Relaxed structures from a DFT study of interstitial O near the interface of amorphous ZrO2 on amorphous Al2O3

They can include metastable forms and reference structures, such as a clean host or a free molecule. Learned potentials proposed many of the starting structures, and made any amorphous part.

A periodic cell (Al104O317Zr80), relaxed in HSE06:
501
Lattice="11 11 0 -11 11 0 0 0 23.5601" pbc="T T T"
Al 3.263 7.142 0.091
Al 3.27 18.139 0.102
O 0.684 4.513 0.154
Zr -0.003 6.559 0.174
O 0.697 15.505 0.17
Zr 0.009 17.543 0.192
Zr 1.088 9.469 0.41
Zr -6.391 13.243 0.426
Zr 4.618 13.238 0.438
Zr 1.071 20.473 0.381
O -1.418 3.07 0.518
O -3.929 7.235 0.517
O -1.401 14.071 0.545
O 3.71 5.423 0.564
O 7.01 7.241 0.559
O 2.283 11.149 0.599
O -8.743 11.157 0.572
O 3.725 16.418 0.572
Zr -2.891 12.778 0.815
Zr 8.109 12.763 0.791
Zr 7.996 8.896 1.036
O -0.935 8.274 1.071
Zr -2.991 8.889 1.068
Zr -6.55 9.987 1.055
Zr 4.449 9.982 1.062
O -0.966 19.251 1.05
O 1.624 7.561 1.278
O 1.618 18.567 1.288
O -6.654 7.766 1.447
O 4.344 7.776 1.437
O -2.455 10.924 1.432
O 8.555 10.911 1.374
O -3.599 4.982 1.614
O -3.566 16.006 1.565
O 0.836 1.955 1.673
O -4.721 9.794 1.747
O 6.283 9.806 1.748
O 0.852 12.945 1.696
Zr -5.672 5.778 1.914
Zr 5.353 5.791 1.866
O -6.679 12.061 1.988
O 4.334 12.056 2
O -6.002 14.658 1.997
O 4.987 14.651 2.01
O -0.798 5.847 2.117
O -0.777 16.839 2.114
Zr -0.015 3.818 2.172
Zr -0.002 14.806 2.186
O 0.727 9.819 2.394
O 0.693 20.828 2.367
O -4.057 12.614 2.588
O 6.952 12.602 2.564
O -7.733 9.857 2.691
O 3.293 9.855 2.712
Zr -8.948 11.595 2.76
Zr 2.067 11.586 2.782
O 1.575 4.316 3.118
Zr -0.362 8.055 3.072
O -2.528 8.935 3.119
O 8.464 8.935 3.096
O 1.591 15.32 3.124
Zr -0.382 19.069 3.055
Zr 2.974 7.909 3.259
Zr 2.955 18.915 3.257
Zr -2.726 5.341 3.409
O 3.922 6.123 3.365
O -4.36 6.694 3.391
O 6.638 6.678 3.388
Zr -3.589 10.78 3.409
Zr 7.408 10.769 3.417
Zr -2.725 16.335 3.361
O 3.913 17.125 3.387
O -1.525 3.599 3.573
Zr -5.829 13.387 3.591
Zr 5.182 13.369 3.596
O -1.524 14.593 3.569
O 1.249 7.077 3.916
O 1.226 18.097 3.925
O -7.72 12.59 4.107
O 3.296 12.575 4.127
O -1.971 11.703 4.229
O 9.045 11.707 4.195
O -4.047 14.935 4.212
O 6.947 14.922 4.218
O -1.606 6.957 4.392
O -1.62 17.954 4.375
O -4.915 9.6 4.477
O 6.073 9.587 4.467
O -10.028 11.73 4.464
O 0.974 11.73 4.477
Zr 2.675 4.976 4.615
Zr 2.685 15.959 4.632
O -6.582 14.91 4.705
O 4.426 14.897 4.707
Zr 7.465 7.945 4.87
Zr -3.528 7.956 4.882
O -0.09 8.96 4.966
Zr -2.66 13.5 5.018
Zr 8.348 13.488 5.01
O -0.11 19.964 4.956
O -7.525 8.399 5.129
O 3.479 8.388 5.141
O 6.477 12.454 5.132
O -4.544 12.49 5.158
Zr -0.605 10.825 5.538
Zr 10.393 10.827 5.524
O 1.833 3.399 5.675
O -3.46 5.984 5.703
O -2.487 9.611 5.689
O 8.492 9.636 5.659
O 1.831 14.385 5.677
O -3.477 16.999 5.727
Zr -8.673 12.402 5.96
Zr 2.33 12.393 5.976
Zr 5.858 15.748 5.989
Zr -5.148 15.752 5.991
Zr -0.065 18.147 6.046
Zr -0.07 7.156 6.075
Zr -6.214 9.46 6.148
O 1.635 5.932 6.167
Zr 4.79 9.456 6.153
O 1.632 16.921 6.159
O -0.987 1.921 6.266
O -0.754 5.181 6.304
O -6.862 11.423 6.303
O 4.141 11.42 6.328
O -0.981 12.932 6.277
O -0.761 16.179 6.299
O 4.187 5.904 6.475
O 4.182 16.895 6.467
O 6.51 8.335 6.649
O -3.243 3.483 6.682
O -4.494 8.331 6.654
O -3.246 14.491 6.688
O -9.718 10.869 6.771
O 1.278 10.863 6.778
Zr 0.78 4.143 7.241
O -6.097 14.274 7.2
O 4.915 14.268 7.194
Zr 0.765 15.131 7.233
Zr -5.254 12.425 7.444
O 1.129 19.093 7.43
Zr -2.463 5.25 7.524
O 1.131 8.099 7.451
Zr 5.759 12.421 7.461
Zr -2.473 16.264 7.518
Zr -3.187 9.719 7.582
Zr 7.821 9.717 7.568
O -1.077 10.472 7.597
O 9.929 10.463 7.583
O -3.22 11.822 7.645
O -1.57 18.299 7.645
Zr 2.908 6.906 7.673
O -1.567 7.291 7.661
O 7.791 11.82 7.652
Zr 2.902 17.903 7.671
O 1.59 2.323 7.923
O -5.176 10.368 7.921
O 5.835 10.365 7.927
O 1.601 13.314 7.926
O -4.532 5.297 7.964
O -7.214 8.738 7.958
O 3.792 8.738 7.968
O -4.539 16.291 7.977
Zr -1.422 1.615 8.249
Zr -1.437 12.617 8.254
O -0.954 3.732 8.417
O -0.953 14.729 8.425
Zr 0.757 20.874 8.444
Zr 0.748 9.882 8.46
O 1.583 16.456 8.541
O 1.594 5.467 8.555
O -6.984 12.01 8.907
O 4.056 12.033 8.944
Zr -5.863 15.24 9.033
Zr 5.141 15.243 9.02
O -4.819 13.428 9.222
O 6.211 13.442 9.216
O 4.126 17.066 9.439
O 0.02 0.729 9.516
O 4.122 6.071 9.466
O 8.385 9.246 9.463
O -2.618 9.256 9.478
Zr -6.667 10.048 9.537
Zr 4.336 10.053 9.54
O 0.006 11.738 9.527
O -2.365 16.585 9.548
O -2.366 5.579 9.555
O 3.251 3.643 9.767
O -8.785 10.423 9.794
O 2.217 10.452 9.776
Zr -8.713 12.782 9.78
Zr 2.275 12.788 9.791
O 3.262 14.644 9.755
Zr -1.513 7.442 9.913
Zr -1.502 18.441 9.891
O 0.081 8.713 10.046
O 0.086 19.708 10.033
O -2.013 2.186 10.118
O -2.039 13.187 10.12
O -5.215 8.515 10.174
O 5.779 8.52 10.189
O 2.314 7.399 10.346
O 2.321 18.4 10.302
Zr 2.192 5.331 10.497
Zr 2.185 16.326 10.477
Zr -1.368 4.067 10.622
O 0.879 14.722 10.646
Zr -1.374 15.065 10.615
O 0.856 3.752 10.652
O -5.149 10.963 10.684
O 5.862 10.965 10.692
O -0.363 6.084 11.109
Zr -6.512 7.289 11.092
Zr 4.479 7.307 11.118
Zr -5.376 12.9 11.103
Zr 5.598 12.899 11.072
O -5.381 15.051 11.067
O 5.616 15.051 11.059
O -0.339 17.059 11.087
Zr -3.7 9.619 11.186
Zr 7.313 9.618 11.174
O -7.32 9.129 11.449
O 3.666 9.159 11.439
Zr -0.775 0.864 11.456
Zr -0.795 11.865 11.465
O -7.281 12.613 11.463
O 3.697 12.623 11.47
O -2.536 7.859 11.589
Zr 1.565 8.951 11.581
O -2.515 18.857 11.57
Zr 1.581 19.95 11.561
O 1.315 1.455 11.744
O 1.299 12.435 11.753
O -2.755 11.333 11.921
O 8.272 11.321 11.909
O -2.74 4.462 12.135
O -2.741 15.475 12.128
O 3.288 5.91 12.236
O -4.812 6.566 12.199
O 6.193 6.579 12.199
O -0.8 13.751 12.242
O 3.275 16.914 12.201
O -0.796 2.742 12.258
Al -4.459 4.836 12.267
O -0.037 10.116 12.299
Al -4.459 15.846 12.273
O -0.013 21.12 12.285
Al 0.906 3.191 12.37
Al 0.905 14.179 12.37
Al -0.206 6.29 12.877
Al -8.249 12.232 12.925
Al 2.735 12.209 12.921
O -4.521 13.104 12.924
O 6.486 13.07 12.892
Al -0.194 17.276 12.857
O 1.156 7.477 13.027
O 1.158 18.46 13.005
Al -3.43 7.349 13.11
O 7.015 9.11 13.147
Al -3.396 18.351 13.087
O 0.698 4.797 13.218
O -4.018 9.101 13.157
O 0.715 15.785 13.22
O -8.872 10.479 13.416
O 2.112 10.465 13.428
Al -2.883 12.344 13.5
Al 8.13 12.321 13.487
O 2.226 2.909 13.554
O 2.214 13.873 13.565
O -1.886 6.312 13.685
O -1.858 17.319 13.667
Al 2.788 6.604 13.834
O 4.261 11.624 13.804
O -6.742 11.652 13.831
O 9.839 11.749 13.837
O -1.166 11.768 13.834
Al 2.759 17.585 13.804
O -4.385 4.593 14.026
O -4.375 15.648 14.037
Al -2.591 4.545 14.123
O -7.441 8.185 14.147
O 3.648 8.191 14.084
Al -10.663 10.683 14.059
Al 0.305 10.672 14.074
Al -2.583 15.562 14.126
O -2.356 2.808 14.435
Al -7.409 10.026 14.448
Al 3.609 10.009 14.413
Al -5.366 12.543 14.406
Al 5.647 12.507 14.358
O -2.343 13.831 14.424
O 7.046 11.442 14.701
O -3.962 11.467 14.703
O 4.394 16.855 14.668
Al 1.515 4.104 14.847
O 4.398 5.91 14.76
Al -4.159 9.698 14.822
Al 6.892 9.662 14.829
Al 1.534 15.075 14.849
O -4.234 7.314 14.891
O 6.863 7.332 14.854
O 0.861 1.207 15.073
Al -0.773 2.119 15.066
O 0.835 12.176 15.114
Al -0.787 13.121 15.092
Al -6.093 7.531 15.19
Al 5.02 7.561 15.166
O 1.932 5.854 15.252
Al -5.572 15.627 15.323
Al 5.404 15.592 15.291
O 1.964 16.82 15.255
O -5.821 9.502 15.43
O 5.211 9.483 15.435
O -0.258 9.654 15.407
O -0.197 20.658 15.4
O -0.19 3.834 15.474
O -5.766 13.84 15.543
O -0.152 14.812 15.502
O 5.234 13.763 15.553
O -2.82 9.179 15.848
O 8.212 9.153 15.896
O 3.082 10.806 15.941
O -2.536 16.186 15.937
O -2.608 5.176 15.96
O -7.935 10.826 15.962
Al -2.729 18.242 16.048
Al -2.855 7.311 16.091
O 2.375 3.212 16.178
Al 2.173 12.334 16.234
Al -8.823 12.363 16.234
O 2.401 14.178 16.174
O -0.958 18.068 16.33
O -1.1 7.069 16.394
Al -1.751 10.448 16.546
O -1.421 12.235 16.491
O 9.656 12.215 16.49
Al -0.804 5.171 16.603
Al 9.304 10.418 16.558
Al -0.74 16.171 16.607
Al -0.083 8.478 16.71
Al 0.064 19.466 16.677
O -6.686 7.344 16.853
O 5.038 7.252 16.948
Al 2.175 6.325 16.999
O 3.675 7.758 16.967
Al 2.262 17.252 16.994
O -5.163 15.789 17.1
O 5.828 15.814 17.058
Al 4.205 10.174 17.188
Al -6.668 10.395 17.202
Al 5.478 13.44 17.329
Al -5.493 13.533 17.347
O 1.63 18.929 17.345
O 1.409 7.927 17.411
Al -3.378 4.627 17.504
O 0.66 5.483 17.538
O -5.754 11.846 17.464
O 5.277 11.713 17.575
O 7.231 13.812 17.561
O -3.734 13.907 17.582
Al -3.348 15.786 17.559
O 0.718 16.509 17.55
O -3.699 7.151 17.672
Al 8.577 12.705 17.746
O -3.449 17.874 17.675
O -0.746 9.73 17.835
O -3.047 11.003 17.801
O 7.985 11.045 17.803
Al -2.533 12.673 17.754
O -0.672 20.692 17.821
O 2.456 12.541 17.94
O -8.593 12.568 17.949
Al 2.498 3.427 17.97
Al -5.424 7.654 18.014
Al 2.503 14.386 17.971
O -1.478 4.313 18.088
O 3.157 5.261 18.05
O -1.435 15.421 18.135
O 3.18 16.164 18.069
O -5.491 9.388 18.189
O 5.462 9.414 18.232
Al 6.107 7.813 18.364
O -8.049 10.1 18.401
O 2.86 10.086 18.412
Al 4.855 5.08 18.624
Al 6.471 10.779 18.591
O 4.378 14.148 18.59
O -6.678 14.229 18.606
Al 4.879 15.974 18.636
Al 2.075 8.633 18.888
Al -4.13 10.238 18.911
Al 2.134 19.669 18.881
O 1.132 14.556 19.134
O 1.131 3.572 19.159
O -3.423 5.102 19.24
Al 0.102 5.064 19.231
Al 0.125 16.075 19.235
O -1.858 2.034 19.349
O -1.887 13.011 19.334
O -5.72 6.583 19.358
O 5.387 6.612 19.442
Al -3.032 6.938 19.446
Al -0.357 10.391 19.433
O -3.383 16.037 19.379
Al -0.345 21.361 19.431
Al -8.375 11.526 19.456
Al 2.594 11.518 19.467
O -1.295 6.816 19.646
O 7.415 8.496 19.567
Al -2.904 17.762 19.621
O -3.378 8.828 19.69
Al -2.23 3.821 19.782
O -10.206 11.634 19.771
O 0.78 11.669 19.756
Al -2.188 14.76 19.792
O -1.188 17.759 19.761
O 0.665 19.977 19.838
O 0.623 8.997 19.864
O 1.085 6.245 20.18
O 2.999 7.918 20.187
O 6.598 11.477 20.234
O 1.163 17.221 20.185
O 3.03 18.933 20.184
O -4.34 11.407 20.294
Al 0.947 2.321 20.398
Al 0.92 13.349 20.414
O 5.292 15.431 20.448
O 9.35 10.692 20.543
O -8.304 13.008 20.485
O 2.681 13.015 20.48
O -5.698 15.439 20.465
Al -0.043 7.549 20.604
O -1.604 10.755 20.594
Al -7.07 14.23 20.564
Al 3.919 14.214 20.601
Al 0.075 18.539 20.65
O -0.798 4.231 20.749
Al -2.774 12.243 20.738
Al 8.209 12.242 20.689
O -7.306 10.639 20.769
O 3.685 10.641 20.758
O -0.738 15.152 20.759
Al 2.649 6.316 21.026
O 7.761 14.005 21.014
Al 2.707 17.307 21.04
O -3.191 13.995 21.079
Al -5.312 6.072 21.179
Al 5.684 6.059 21.228
O -3.769 6.95 21.166
Al 7.177 8.652 21.325
O 2.94 4.538 21.357
Al -3.798 8.687 21.402
Al -7.079 8.896 21.402
Al 3.914 8.879 21.39
Al -5.782 11.29 21.447
O 2.957 15.522 21.387
O -3.69 17.875 21.374
Al 5.204 11.28 21.454
O 5.621 9.37 21.649
O -5.989 13.22 21.59
O 5 13.226 21.622
O -5.379 9.363 21.693
Al -4.664 14.437 21.837
Al 6.332 14.446 21.841
O -6.703 6.943 21.95
O 4.287 6.962 21.96
O 0.406 2.414 22.111
O 0.425 13.394 22.146
O -0.009 8.036 22.312
Al -1.515 10.593 22.342
Al 9.454 10.582 22.306
O 0.067 19.066 22.338
O -2.565 11.983 22.512
O 8.408 11.983 22.455
Al -0.696 3.852 22.569
O -4.64 5.054 22.583
O -2.657 9.272 22.611
O 8.314 9.253 22.552
Al -0.686 14.831 22.59
O -4.708 16.02 22.644
O 1.91 6.359 22.679
O 1.927 17.348 22.688
O -1.628 5.487 22.968
O -1.611 16.489 22.954
Al 2.458 4.557 23.128
O -7.914 8.926 23.066
O 3.081 8.936 23.06
O 0.015 10.922 23.095
Al 2.466 15.548 23.148
O -0.011 21.92 23.053
O -5.973 11.343 23.224
O 5.047 11.336 23.228
Al -3.31 16.753 23.448
Al 1.239 1.557 23.501
O 2.733 2.787 23.453
Al -3.295 5.685 23.54
Al 1.252 12.541 23.526
O -4.452 13.65 23.497
O 6.553 13.682 23.497
O 2.745 13.778 23.476
